[PET-OMAD-S (machine-learned potential)] LaY₃Te₄ (Cmmm), neutral N interstitial defect, 48-atom supercell, elemental reference states: energy of formation = -1.8 eV
[r²SCAN] RbPt₂Se₃ (R-3m), neutral Rb monovacancy, 24-atom supercell, elemental reference states: energy of formation = 3.2 eV